{"formula": "YHf3", "sg": "P63/mmc", "xc": "r²SCAN", "CIELAB lightness L*": 79, "CIE a*": 1, "color parameter b*": 1, "C* value in CIELAB color space": 2}
{"formula": "LaScAl", "sg": "P4/nmm", "xc": "r²SCAN", "volume magnetization μ0M [T]": 0.13, "spin polarisation at the Fermi level [%]": 18}
{"formula": "NiB2O4", "sg": "C2/c", "xc": "HSE", "calculated Eg^dir [eV]": 5.38}
{"formula": "Nb5Ge3B", "sg": "P6_3/mcm", "xc": "r²SCAN", "CIELAB lightness L*": 78, "CIE a*": 1, "color parameter b*": 4, "C* value in CIELAB color space": 4}